Simulation summary

crystal & symmetry & system & functional & remark & result \\
\hline
TiN & Fm-3m & molybdenum interstitial migration & HSE06 on r2SCAN geometries & not checked against measurements; a hybrid on so coarse a k-mesh is unreliable in a metal & migration barrier in all three dimensions 1.32 eV \\
TiSi2 & Fddd & gallium diffusion via vacancies, on the Si sublattice, in a pair with one Si vacancy, cell setting with a < b < c & RPBE on r2SCAN geometries & not checked against measurements; activation energies built on it missed their lab check & E_m in the (001) plane 0.65 eV; upper bound on the barrier to 3D long-range migration, E_m 0.77 eV; E_saddle,max (solute hops) − E_min (solute–vacancy pair) 0.62 eV \\